Formula & Case & Method & Remark & Thermodynamically stable charge state for all Fermi levels in the gap of amorphous InGaZnO$_{4}$ [e] \\
\hline
C on O's site near the interface of amorphous SiO$_{2}$ on amorphous InGaZnO$_{4}$ (model 2) & 4.0 angstroms inside the InGaZnO$_{4}$ (amorphous) from interface 1 & r2SCAN & one site in one model; shallow levels aren't counted; includes a wider rearrangement of the stack & 4 \\
V_O defect in the interface region of a-Al$_{2}$O$_{3}$ on a-InGaZnO$_{4}$ & 0.7 angstroms inside the InGaZnO$_{4}$ (amorphous) from interface 2 & r2SCAN & one site in one model; shallow levels aren't counted; a lower structure may be missing & 2 \\